Computed values

LDA on r2SCAN+rVV10 geometries predicts that the 6-cation-layer free-standing (001) slab of α-PbO₂-structured TiO₂ (Pbcn) (indices defined for lattice constants 4.5, 5.5, 4.9 Å, nothing adsorbed) (remark: not checked against measurements; these methods wrongly put other TiO2 phases below rutile) has an energy above the bulk P42/mnm rutile phase of 345.9 meV per cation and a ΔE_bulk of the parent crystal vs. rutile (P42/mnm) of -28.2 meV per cation.